When the rock-salt phase of ZnO (stress-free, space group Fm-3m, pseudocubic axes a ≤ b ≤ c) is calculated with PBEsol on r²SCAN+rVV10 geometries (remark: not checked against measurements), the a-axis Born effective charge averaged over the Zn atoms is 2.39 e, the bb component of the Born effective charge tensor averaged over Zn sites is 2.39 e, the mean zinc Born dynamical charge along c is 2.39 e, the a-axis Born effective charge averaged over the O atoms is -2.39 e, the bb component of the Born effective charge tensor averaged over O sites is -2.39 e and the mean oxygen Born dynamical charge along c is -2.39 e.